Computed values

- amorphous form of InGaZnO<sub>4</sub>, O atom (bonded to 1 In and 2 Ga; 3.14 Å from the defect) at an O vacancy (charge +2; the missing O was bonded to 1 In, 1 Ga and 1 Zn; nearest metals Zn at 2.0 Å, Ga at 2.3 Å, In at 2.5 Å, Ga at 3.1 Å and Ga at 3.3 Å): r2SCAN (remark: not checked against measurements; a learned potential made the glass; without the cell's charged background, about 0.2 eV higher per unit of positive charge; with the core hole its sign may differ) O 1s XPS binding energy shift (initial-state approximation) referenced to the mean of all O sites in the defect-free film 0.58 eV, ΔE<sub>B</sub>(O 1s, initial state) with respect to the same site in the defect-free cell 0.43 eV
- amorphous SiO<sub>2</sub> surface bearing 4.1 OH groups per nm², MoO2Cl2 adsorbed on a full inhibitor layer of trimethoxy(propyl)silane (bound by Si(nPr)(OMe)3 + H* → SiC5H13O2* + CH4O; 2.8 per nm²), slab cell with a surface area of 1.45 nm²: HSE06-D3(BJ)//r²SCAN+rVV10 (remark: not checked against measurements; one patch of a glass that a learned potential made; the slab has a lower form) adsorption energy for molecular (undissociated) adsorption, negative if favorable -0.48 eV